DFT results

BaPbCl2F2 in #99
functional: r2SCAN+rVV10
bulk modulus B: 55 GPa